Calculated properties

Q: What does LAK on r²SCAN geometries give for an O atom (bonded to 2 Ga and 1 Zn; 3.70 Å from the defect) at interstitial H (charge +1; as a hydroxyl; nearest metals In at 2.4 Å, Zn at 2.5 Å, Zn at 2.6 Å, In at 2.6 Å and Ga at 2.7 Å) in amorphous InGaZnO4 (remark: such values missed their lab check; a learned potential made the glass)?
A: The C_Q (e²qQ/h) of ¹⁷O is 3.79 MHz.

Q: What does DFT-LDA give for a zb-Al0.67Sc0.33N supercell whose cation sublattice is 4.17% magnesium and whose anion sublattice is 4.17% oxygen (σ = 0, single SQS configuration, Al30Sc16Mg2N46O2) (remark: not checked against measurements)?
A: The a is 4.504 Å.

Q: What does transition-state theory on RPBE//r²SCAN+rVV10 give for the reaction Ge (second layer) + Si (top layer) → Ge (top layer) + Si (second layer) (direct exchange between the top two layers; the two bonded atoms swap places directly, with no adatom or vacancy to help) on biaxially strained Cl-covered Si(001)-(2×1), ε = −1.5% (lateral cell area of 2.29 nm²) (remark: not checked against measurements)?
A: The common logarithm of the reaction rate constant over the barrier (s⁻¹) at T = 400 °C is -10.4, the common logarithm of the reaction rate constant over the barrier (s⁻¹) at T = 600 °C is -4.9, the common logarithm of the reaction rate constant over the barrier (s⁻¹) at T = 800 °C is -1.4 and the common logarithm of the reaction rate constant over the barrier (s⁻¹) at T = 1000 °C is 0.9.

Task: estimate the GGA-PBEsol result for the band of the Se-H stretch of SeH bonded to Si (one mode per cell) at the reacting site after the step H2Se(g) → SeH* + H* (at the two atoms of one dimer (bare Si and bare Si)) on Si(001)-2×1 with all other surface sites capped by Cl (A_cell = 2.4 nm²) (remark: not checked against measurements; the product may have lower forms; rough, from few k-points).
Answer: in-plane IR intensity per cell (x + y) 110 km/mol

Q: What does B3LYP-D4/C-PCM give for the intermediate in the aqueous cleavage of the Ge-H bond of GeF3-H by F⁻ (3 further explicit waters, etchant at 1 mol/L, associative path; at this point: adduct)?
A: The Ge(central)–H(leaving) bond length is 1.523 Å, the Ge–O distance to the incoming group is 1.808 Å and the new bond–leaving group bond angle is 127 °.

Q: What does binary-encounter-Bethe (BEB) theory on Hartree-Fock orbitals with an ωB97M-V threshold give for gaseous SnF2Cl (name: chlorodifluorotin) (remark: not checked against measurements)?
A: The Maxwellian-averaged ionization rate coefficient at an electron temperature of 2 eV is 8.2e-17 m³/s, the Maxwellian-averaged ionization rate coefficient at an electron temperature of 3 eV is 8.6e-16 m³/s, the Maxwellian-averaged ionization rate coefficient at an electron temperature of 5 eV is 7e-15 m³/s and the Maxwellian-averaged ionization rate coefficient at an electron temperature of 10 eV is 4.4e-14 m³/s.

Task: estimate the ωB97X-D3(BJ) result for gaseous ZnCl2(PH3)⁻ (doublet, in loosely held pieces, anion of: dichloro(phosphine)zinc).
Answer: Hirshfeld charge on Zn 0.04 e, lowest Cl Hirshfeld atomic charge -0.48 e, Hirshfeld charge of the most positive chlorine atom -0.46 e, Zn Hirshfeld spin population 0.80 and Hirshfeld atomic spin population of each Cl 0.10

Task: estimate the r²SCAN with HSE06 band edges + a hydrogenic model with r²SCAN's band mass result for Mg(i) in 4H-silicon carbide (space group No. 186) (dopant-favourable growth limit, μ_Mg − μ_Mg(elemental) = -0.01 eV) (remark: a lower state may be missing; not checked against measurements).
Answer: formation energy at the VBM for charge state +1 4.98 eV and formation energy at the VBM for charge state 0 8.07 eV

Q: What does r2SCAN meta-GGA give for an O atom (bonded to 2 In and 1 Zn; 3.83 Å from the defect) at interstitial H (charge -1; as a hydroxyl; nearest metals Zn at 2.0 Å, Zn at 2.2 Å, Zn at 2.6 Å, In at 2.6 Å and Zn at 2.7 Å) in amorphous InZnO_x (In/Zn = 1/3) (remark: such values missed their lab check; a learned potential made the glass; it may ionize in a larger cell; metals trap two of the electrons, and in HSE06 such forms are almost never as stable as charge +1; the sign means little, as η is near 1)?
A: The C_Q (e²qQ/h) of ¹⁷O is -4.26 MHz and the EFG asymmetry parameter η is 0.91.

Q: What does HSE06-D3(BJ)//r²SCAN+rVV10 give for the reaction O-H* + HfCl4 → O-HfCl3* + HCl at a full inhibitor layer of pyrrole (bound by pyrrole + OH* → C4H4N* + H2O; 3.3 per nm²), less one molecule per cell, on amorphous HfO2 with 6.7 OH/nm² (slab cell with a surface area of 1.19 nm²) (remark: not checked against measurements; one patch of a glass that a learned potential made)?
A: The transition-state energy relative to the separated reactants is -1.00 eV, the activation energy from the adsorbed state is 1.48 eV, the shift of the transition-state energy by the inhibitor, inhibited less uninhibited surface, each at its best site is 0.76 eV, the ΔE_rxn (separated reactants → adsorbed products) is -1.20 eV and the reaction energy from the separated reactants to the separated products is -0.97 eV.

Task: estimate the LAK on r²SCAN geometries result for an O atom (neighbours Ga at 1.84 Å (which has 4 O), Ga at 1.88 Å (4 O), Ga at 2.04 Å (4 O); 2.99 Å from the defect) at an O vacancy holding one H (charge 0; as H on metal; the missing O was bonded to 3 Ga; nearest metals Ga at 1.8 Å, Ga at 1.9 Å, Ga at 2.1 Å, Ga at 3.1 Å and Ga at 3.3 Å) in amorphous Ga2O3 (remark: a learned potential made the glass; this form is never the stable one in HSE06).
Answer: N_s↑ − N_s↓ in the atom's PAW sphere 0.015 electrons and p component of the local spin magnetization in the PAW sphere 0.074 electrons

Q: What does r²SCAN on r²SCAN+rVV10 geometries give for one Ne atom in hydrogenated amorphous carbon (a-C:H) with 36% H (modelled as C96H54) (at one cell's bottleneck, centred 1.65 Å from the nearest atom of the undisturbed glass, closest contact Ne to H 1.85 Å) (remark: not checked against measurements; the glass is a bond-switching model)?
A: The permeation activation energy E_P (maximum along the most favorable pathway through the glass, measured from the free gas) is 0.90 eV and the E_a for diffusion (highest transition state on the easiest route through the glass vs. the most stable site) is 0.93 eV.

Q: What does PBE0-D3(BJ)//ωB97X-D3(BJ) give for the gas-phase ion-pair formation e⁻ + TaF5(OH2) → TaF5⁻ + H2O⁺ + e⁻ (remark: not checked against measurements)?
A: The thermochemical threshold E_th(0 K) is 12.13 eV.

Task: estimate the r²SCAN-D4//ωB97X-D3(BJ) result for the gas-phase ion-pair formation e⁻ + LaFCl2 → LaFCl⁺ + Cl⁻ + e⁻ (remark: not checked against measurements).
Answer: thermochemical threshold E_th(0 K) 7.51 eV

Task: estimate the PBEsol on rescaled r²SCAN geometries (VASP) result for Si on Al's site at the intrinsic stacking fault on (111) in AlP (space group F-43m) (charge +1, relative to its site in the bulk on the polar fault's lower-energy side) (remark: not checked against measurements; uncertain by about 0.005 eV from the potential step across the fault).
Answer: site energy ΔE in a hexagonal (h) stacking environment, 0.4 Å from the centre of the planar defect towards the cation-terminated face 0.054 eV, relative energy of the site in a hexagonally stacked layer 2.8 Å from the fault centre towards the anion-terminated face 0.080 eV and E_seg (cubic stacking, 3.6 Å from the fault midplane toward the cation face) 0.011 eV

Q: What does r²SCAN with semicore states give for an O atom (bonded to 2 In and 1 Ga at 1.84 to 2.25 Å) in amorphous InGaO_x (In/Ga = 1/1) (non-defective cell, melt-quench realization 4) (remark: such values missed their lab check; a learned potential made the glass)?
A: The C_Q (e²qQ/h) of ¹⁷O is 5.61 MHz.

Q: What does ωB97X-D3(BJ) give for gaseous HfCl3(OMe)⁺ (doublet, cation of: trichloro(methoxo)hafnium)?
A: The Hf(center)–Cl(ligand) distance is 2.280 Å, the Hf–O distance is 2.142 Å, the min ∠Cl-Hf-Cl is 114 °, the maximum bond angle θ(Cl-Hf-Cl) is 116 °, the Cl-Hf-O bond angle (min.) is 103 ° and the maximum Cl–Hf–O valence angle is 105 °.

Task: estimate the LAK + Boltzmann transport with a constant mean free path result for InTaSe2 (space group No. 187) (crystal structure from r2SCAN) (remark: the same calculation in r2SCAN missed its lab check; the lattice has imaginary phonons at 295 K in one or more functionals; a component's sign depends on the scattering that is assumed).
Answer: ordinary Hall effect (OHE) coefficient in a weak a-axis magnetic field at 295 K (negative for electrons) 6.83 ×10⁻¹⁰ m³/C, 295 K low-field ordinary Hall coefficient (B along c, electrons negative, holes positive) 2.46 ×10⁻¹⁰ m³/C and ordinary Hall effect (OHE) coefficient averaged over orientations at 295 K (weak field, negative for electrons) 5.38 ×10⁻¹⁰ m³/C

Task: estimate the CCSD(T)//ωB97X-D3(BJ) result for gas-phase negative ion formation via e⁻ + PbOF → PbF⁻ + O (remark: not checked against measurements).
Answer: thermochemical threshold E_th(0 K) 1.70 eV

Q: What does r²SCAN+rVV10 give for Ta ad-cluster of 2 atoms on W(110) (lowest in energy among the flat-lying isomers)?
A: The minimum intra-cluster Ta-Ta bond length is 2.70 Å, the shortest interatomic distance to W in the surface is 2.55 Å, the sum of the Bader charges of the cluster atoms is 0.48 e, the Hirshfeld-partitioned net spin moment on the supported cluster is 0.0 μ_B and the E_adh (vs. isolated cluster at its as-adsorbed geometry, positive if bound) is 12.55 eV.

Q: What does optB88-vdW//rev-vdW-DF2 give for the reaction CHCHCHCCH* → CHCHCHC* + CH* on Co/Si-terminated CoSi(100) (remark: the same calculation in rev-vdW-DF2 missed its lab check)?
A: The intrinsic activation energy of the surface step, from the adsorbed reactant is 1.28 eV.

Q: What does GGA-PBEsol give for vacancy-compensated Mg-doped Pca2₁ ZrO2, Mg on 3.12% of cation sites and vacancies on 1.56% of O sites (+2% biaxial strain relative to the polar phase's (001) plane, lowest-energy orientation for this phase, one Zr31MgO63 SQS cell) (remark: not checked against measurements)?
A: The energy relative to the polar o-phase (Pca2_1) film is -12.6 meV per formula unit.

Task: estimate the r²SCAN+rVV10 result for the SrVO3(001)/Pca2_1-ZrO2(001)/SrVO3(001) heterostructure in short circuit with SrO electrode termination at both interfaces (8 cation planes thick, cubic perovskite SrVO3 strained to fit the film, abrupt single-domain model, polarization counted from cubic fluorite) (remark: not checked against measurements; the electrode is strained by up to 6.3%; sensitive to spin).
Answer: out-of-plane E-field in the film (negative if depolarizing) 1.2 MV/cm

Task: estimate the RPBE on rescaled rev-vdW-DF2 geometries result for Ti_Pd in the outermost atomic layer of Pd(111) (remark: the same calculation in rev-vdW-DF2 missed its lab check on pure metals).
Answer: substitution energy of Ti for Pd relative to bulk Ti and bulk Pd -2.60 eV and segregation energy relative to the equivalent site 4.5 Å below the surface (negative if this site is favored) 0.63 eV

Task: estimate the PBEsol + Boltzmann transport with a constant mean free path result for FeSi-type RhSn (crystal structure from r2SCAN) (remark: not checked against measurements).
Answer: transverse orbital magnetoresistance Δρ/ρ at Bλ = 100 T nm (averaged over three axes) 2.3 %, transverse orbital magnetoresistance Δρ/ρ at Bλ = 1000 T nm (averaged over three axes) 110 %, three-axis-averaged longitudinal orbital magnetoresistance at Bλ = 100 T·nm 0.48 % and three-axis-averaged longitudinal orbital magnetoresistance at Bλ = 1000 T·nm 11 %

Q: What does r²SCAN with HSE06 band edges give for K on Ga's site in wurtzite GaN (space group P63mc) (remark: the host's gap may be too narrow)?
A: The (+1/0) charge transition level above the VBM is 0.88 eV and the (+1/0) charge transition level below the CBM is 2.33 eV.

Task: estimate the ωB97M-V//ωB97X-D3(BJ) result for the reaction P(NH2)(g) + e⁻ → P(g) + NH2⁺(g) + 2e⁻ (remark: not checked against measurements; a ground state's spin is unsure).
Answer: thermochemical threshold E_th(0 K) 14.33 eV

Q: What does ωB97M(2)//PBE0-D3(BJ) give for the gas-phase reaction PHMe2 → PMe2 + H?
A: The bond dissociation enthalpy (BDE) at 298 K is 336.5 kJ/mol.

Q: What does r²SCAN-D4//PBE0-D3(BJ) give for the gas-phase reaction IrI → Ir + I (remark: not checked against measurements; spin-orbit coupling is treated only roughly)?
A: The bond dissociation enthalpy (BDE) at 298 K is 266.0 kJ/mol.

Q: What does GGA-PBEsol give for vacancy-compensated Ca-doped Pca2₁ ZrO2, Ca on 3.12% of cation sites and vacancies on 1.56% of O sites (uniform cation-plane-crossing switching path through Pbcm (oxygen crosses), (111) film, ε_biax = +1%, one quasirandom Zr31CaO63 cell) (remark: the same calculation in r2SCAN+rVV10 missed its lab check; real films switch at far lower fields)?
A: The intrinsic coercive field from the maximum slope of the switching path, forward is 16.2 MV/cm and the E_c,int from the path's maximum slope, backward direction is 15.1 MV/cm.

Task: estimate the HSE06 hybrid DFT result for Ge(Zr) in baddeleyite (zirconium dioxide) (charge +1, spin 1/2, about C1 symmetry, nucleus: O with 3 Zr at 2.06 to 2.15 Å, 2.62 Å from the atom with the most spin).
Answer: ¹⁷O principal hyperfine coupling constant (smallest in magnitude) 1.17 MHz, ¹⁷O HFC principal value A_ii (second largest in magnitude) 1.44 MHz, ¹⁷O A-tensor eigenvalue of largest magnitude -35.7 MHz and core-polarization contribution to the ¹⁷O isotropic hyperfine coupling constant 10.4 MHz

Task: estimate the PBEsol + Kubo-Greenwood result for randomly distributed substitutional Si on Hf sites in dihafnium silicide (space group No. 140) (Hf-site fraction 9%, overall site fraction 6.2/100, no phonons, direction-averaged) (remark: not checked against measurements).
Answer: electrical resistivity in the T → 0 limit 104 μΩ cm and residual resistivity per unit defect concentration 17 μΩ cm per % of sites